At the PBE0-D3(BJ) level, gaseous Ti(MeCp)Me3 shows a permanent electric dipole moment of 1.42 D, a HOMO level of -7.01 eV, a computed HOMO-LUMO separation of 5.80 eV, a zero-point correction of 566.0 kJ/mol, a standard molar entropy at 298 K of 489 J/(mol K) and a harmonic frequency of the mode with the highest IR intensity of 832 1/cm.

At the ωB97M-V without VV10//ωB97X-D3(BJ) level, gaseous AlCl(OiPr) (name: chloro(isopropoxo)aluminium) shows a net dipole moment of 1.22 D.

At the ωB97X-D3(BJ) level, gaseous Co(SiHCl2)(CO)3 shows a net dipole moment of 0.74 D.

At the scalar-relativistic r²SCAN level, an isolated neutral C–W atom pair (lowest electronic state found, positive when W carries the partial positive charge) shows a μ at 0.5 Å separation of 0.86 D, a μ at 0.6 Å separation of -1.00 D, a μ at 0.7 Å separation of -0.43 D, a μ at 0.8 Å separation of 1.13 D, a μ at 0.9 Å separation of -1.17 D and a μ at 1 Å separation of 1.33 D.

According to PBE0-D3(BJ), gaseous Ir(thd)(CO)2 (thd: 2,2,6,6-tetramethyl-3,5-heptanedionato) has a permanent electric dipole moment of 4.60 D, a HOMO level of -6.81 eV, a computed HOMO-LUMO separation of 5.16 eV, a zero-point correction of 791.3 kJ/mol, a standard molar entropy at 298 K of 606 J/(mol K) and a harmonic frequency of the mode with the highest IR intensity of 2096 1/cm.

At the ωB97M-V without VV10//ωB97X-D3(BJ) level, gaseous Ta(iPr)F4 (name: tetrafluoro(isopropyl)tantalum) shows a net dipole moment of 2.38 D.

According to rev-vdW-DF2, gaseous Al(C5H7O3)3 (C5H7O3 has SMILES COC(=O)C=C(C)[O-]) (from the crystal with space group P-1, 2 formula units per primitive cell) has a permanent electric dipole moment (μ) of 2.53 D, a lowest normal-mode frequency (harmonic) of 6 1/cm and a mean Al–O bond distance of 1.896 Å.

At the scalar-relativistic r²SCAN level, an isolated neutral Sb–Cs atom pair (lowest electronic state found, positive when Cs carries the partial positive charge) shows a μ at 0.8 Å separation of -1.01 D, a μ at 0.9 Å separation of 0.83 D, a μ at 1 Å separation of 1.71 D, a μ at 1.1 Å separation of 2.98 D, a μ at 1.2 Å separation of 3.93 D and a μ at 1.3 Å separation of 4.50 D.

At the scalar-relativistic r²SCAN level, an isolated neutral As–Pd atom pair (lowest electronic state found, positive when Pd carries the partial positive charge) shows a μ at 0.7 Å separation of -2.18 D, a μ at 0.8 Å separation of -1.85 D, a μ at 0.9 Å separation of -0.73 D, a μ at 1 Å separation of -1.67 D, a μ at 1.1 Å separation of -1.08 D and a μ at 1.2 Å separation of -0.52 D.

At the PBE0-D3(BJ) level, gaseous SiEt2 shows a permanent electric dipole moment of 1.48 D, a HOMO level of -5.88 eV, a computed HOMO-LUMO separation of 3.79 eV, a zero-point correction of 337.6 kJ/mol, a standard molar entropy at 298 K of 360 J/(mol K) and a harmonic frequency of the mode with the highest IR intensity of 3040 1/cm.

At the PBE0-D3(BJ) level, gaseous Ba(MeCp)2 shows a permanent electric dipole moment of 4.01 D, a HOMO level of -5.59 eV, a computed HOMO-LUMO separation of 4.59 eV, a zero-point correction of 578.5 kJ/mol, a standard molar entropy at 298 K of 502 J/(mol K) and a harmonic frequency of the mode with the highest IR intensity of 758 1/cm.

At the PBE0-D3(BJ) level, gaseous GeH3(hmds) (hmds: bis(trimethylsilyl)amido) shows a permanent electric dipole moment of 0.21 D, a HOMO level of -6.82 eV, a computed HOMO-LUMO separation of 6.48 eV, a zero-point correction of 663.7 kJ/mol, a standard molar entropy at 298 K of 568 J/(mol K) and a harmonic frequency of the mode with the highest IR intensity of 986 1/cm.

According to ωB97M-V without VV10//ωB97X-D3(BJ), gaseous SbF4 (name: antimony tetrafluoride) has a net dipole moment of 2.10 D.

According to PBE0-D3(BJ), gaseous YCp3(NCMe) (NCMe: acetonitrile) has a permanent electric dipole moment of 7.20 D, a HOMO level of -5.13 eV, a computed HOMO-LUMO separation of 4.31 eV, a zero-point correction of 783.9 kJ/mol, a standard molar entropy at 298 K of 588 J/(mol K) and a harmonic frequency of the mode with the highest IR intensity of 788 1/cm.

According to PBE0-D3(BJ), gaseous FeCpH(CO)2 has a permanent electric dipole moment of 2.95 D, a HOMO level of -6.85 eV, a computed HOMO-LUMO separation of 6.28 eV, a zero-point correction of 292.3 kJ/mol, a standard molar entropy at 298 K of 390 J/(mol K) and a harmonic frequency of the mode with the highest IR intensity of 2084 1/cm.

At the scalar-relativistic r²SCAN level, an isolated neutral As–Os atom pair (lowest electronic state found, positive when Os carries the partial positive charge) shows a μ at 0.35 Å separation of 1.10 D, a μ at 0.4 Å separation of -0.87 D, a μ at 0.45 Å separation of -1.93 D, a μ at 0.5 Å separation of -3.62 D, a μ at 0.6 Å separation of -3.54 D and a μ at 0.7 Å separation of -2.96 D.

At the rev-vdW-DF2 level, gaseous Zr(C5Me5)(CH6B)3 (CH6B has SMILES [BH3-]C) (from the crystal with space group P43, 4 formula units per primitive cell) shows a permanent electric dipole moment (μ) of 4.39 D, a mean Zr–C bond distance of 2.536 Å and a mean Zr–B bond distance of 2.366 Å.

According to scalar-relativistic r²SCAN, an isolated neutral Cl–Rh atom pair (lowest electronic state found, positive when Rh carries the partial positive charge) has a μ at 0.6 Å separation of 0.03 D, a μ at 0.7 Å separation of 1.91 D, a μ at 0.8 Å separation of 4.62 D, a μ at 0.9 Å separation of 3.94 D, a μ at 1 Å separation of 0.77 D and a μ at 1.1 Å separation of 0.27 D.

According to ωB97M-V without VV10//ωB97X-D3(BJ), gaseous HfCpH (name: (cyclopentadienyl)hydridohafnium) (remark: a ground state's spin is unsure; spin-contaminated; a structure keeps a stray imaginary mode) has a net dipole moment of 2.55 D.

At the PBE0-D3(BJ) level, gaseous IrF3 shows a permanent electric dipole moment of 2.08 D, a HOMO level of -8.54 eV, a computed HOMO-LUMO separation of 3.99 eV, a zero-point correction of 15.6 kJ/mol, a standard molar entropy at 298 K of 323 J/(mol K) and a harmonic frequency of the mode with the highest IR intensity of 711 1/cm.

According to PBE0-D3(BJ), gaseous La(hmds)3 (hmds: bis(trimethylsilyl)amido) has a permanent electric dipole moment of 0.01 D, a HOMO level of -6.52 eV, a computed HOMO-LUMO separation of 6.01 eV, a zero-point correction of 1794.6 kJ/mol, a standard molar entropy at 298 K of 1150 J/(mol K) and a harmonic frequency of the mode with the highest IR intensity of 1055 1/cm.

At the scalar-relativistic r²SCAN level, an isolated neutral N–Sr atom pair (lowest electronic state found, positive when Sr carries the partial positive charge) shows a μ at 0.45 Å separation of 0.17 D, a μ at 0.5 Å separation of 0.28 D, a μ at 0.6 Å separation of 0.03 D, a μ at 0.7 Å separation of -0.23 D, a μ at 0.8 Å separation of 0.03 D and a μ at 0.9 Å separation of 1.15 D.

According to ωB97X-D3(BJ), gaseous Ti(N(CH3)2)3(CH3O) has a net dipole moment of 0.80 D.

At the scalar-relativistic r²SCAN level, an isolated neutral Al–Pt atom pair (lowest electronic state found, positive when Pt carries the partial positive charge) shows a μ at 0.6 Å separation of 0.80 D, a μ at 0.7 Å separation of 0.89 D, a μ at 0.8 Å separation of 1.76 D, a μ at 0.9 Å separation of 2.47 D, a μ at 1 Å separation of 3.14 D and a μ at 1.1 Å separation of -0.08 D.

According to scalar-relativistic r²SCAN, an isolated neutral Sc–In atom pair (lowest electronic state found, positive when In carries the partial positive charge) has a μ at 0.7 Å separation of -2.86 D, a μ at 0.8 Å separation of -2.49 D, a μ at 0.9 Å separation of -2.83 D, a μ at 1 Å separation of -3.55 D, a μ at 1.1 Å separation of -4.27 D and a μ at 1.2 Å separation of -4.76 D.

According to ωB97M-V without VV10//ωB97X-D3(BJ), gaseous BMe(OH)2 (name: dihydroxy(methyl)borane) has a net dipole moment of 1.49 D.

According to scalar-relativistic r²SCAN, an isolated neutral N–Al atom pair (lowest electronic state found, positive when Al carries the partial positive charge) has a μ at 0.7 Å separation of -1.11 D, a μ at 0.8 Å separation of -0.73 D, a μ at 0.9 Å separation of -0.04 D, a μ at 1 Å separation of 1.12 D, a μ at 1.1 Å separation of 2.49 D and a μ at 1.2 Å separation of 3.16 D.

At the PBE0-D3(BJ) level, gaseous Hf(NCO)4 shows a permanent electric dipole moment of 0.00 D, a HOMO level of -9.08 eV, a computed HOMO-LUMO separation of 6.93 eV, a zero-point correction of 139.8 kJ/mol, a standard molar entropy at 298 K of 506 J/(mol K) and a harmonic frequency of the mode with the highest IR intensity of 2337 1/cm.

According to PBE0-D3(BJ), gaseous [SnMe2]2 has a permanent electric dipole moment of 0.58 D, a HOMO level of -5.60 eV, a computed HOMO-LUMO separation of 2.81 eV, a zero-point correction of 374.6 kJ/mol, a standard molar entropy at 298 K of 492 J/(mol K) and a harmonic frequency of the mode with the highest IR intensity of 774 1/cm.

According to PBE0-D3(BJ), gaseous PtF4 (remark: spin-orbit coupling is treated only roughly) has a permanent electric dipole moment of 0.00 D, a HOMO level of -9.90 eV, a computed HOMO-LUMO separation of 2.74 eV, a zero-point correction of 22.8 kJ/mol, a standard molar entropy at 298 K of 330 J/(mol K) and a harmonic frequency of the mode with the highest IR intensity of 696 1/cm.

According to PBE0-D3(BJ), gaseous PtF2 (remark: spin-orbit coupling is treated only roughly) has a permanent electric dipole moment of 0.00 D, a HOMO level of -8.69 eV, a computed HOMO-LUMO separation of 3.47 eV, a zero-point correction of 10.5 kJ/mol, a standard molar entropy at 298 K of 264 J/(mol K) and a harmonic frequency of the mode with the highest IR intensity of 741 1/cm.

According to ωB97M-V without VV10//ωB97X-D3(BJ), gaseous TiHF3 (name: trifluorohydridotitanium) has a net dipole moment of 0.25 D.